DFT results

According to r2SCAN, orthorhombic HfTaSi (space group #46) has an enthalpy of formation of -0.68 eV per atom.